Calculated properties

Formula, System, Theory, Remark, Bader charge q of the zirconium atom [e], Total ligand charge by Bader partitioning [e], Outward movement of the Zr atom [Å], Shortest Zr–surface bond length [Å], no. of Zr-surface bonds left
β-phase ZrF4(100) with a single added ZrF4 unit, "added Zr atom (originally bonded to 6 F) carrying 1 NH2 (the surface has 1 F fewer), 1.54 nm² supercell", r²SCAN+rVV10, -, 2.80, -0.55, 0.03, 2.09, 3
"fluorinated m-ZrO2(-111), F areal density 18.0 × 10¹⁴ cm⁻²", "top Zr atom (originally bonded to 6 F; already out on the surface, 6.4 Å from its lattice site) carrying 2 Me2amd (the surface has 2 F fewer; Me2amd = N,N'-dimethylacetamidinate), reconstructed surface, 1.33 nm² cell", r²SCAN+rVV10, "includes a rearrangement of the surface; the surface has many rebuilt forms, and lower ones may exist; the surface is metastable, as it has a lower form", 2.65, -0.93, -0.11, 2.12, 3